DFT results

SiH3(NMe2) adsorbed on chlorinated monoclinic HfO2(-111), with 2.3 terminal Cl and 6.9 bridging Cl per nm², undissociated, 0.76 molecules/nm²; r²SCAN+rVV10; shortest nonbonded distance from Si of the adsorbed species to Cl of the substrate surface: 3.60 Å; largest Si-N bond length change upon adsorption: 0.012 Å; largest C-H bond length change upon adsorption: 0.010 Å
SiF4 adsorbate on dimerized Si0.5Ge0.5(100), 2×1 reconstruction, every dimer atom carrying exactly one Cl, undissociated, 0.82 molecules/nm²; r²SCAN+rVV10 (remark: one random arrangement of the alloy); shortest nonbonded distance from Si of the adsorbed species to Cl of the substrate surface: 3.52 Å; largest Si-F bond length change upon adsorption: 0.002 Å
Si(100)-(2×1) with one Cl on each dimer atom and adsorbed SiH3(NiPr2), undissociated, 0.85 molecules/nm²; r²SCAN+rVV10; shortest nonbonded distance from Si of the adsorbed species to Cl of the substrate surface: 3.59 Å; largest Si-H bond length change upon adsorption: 0.011 Å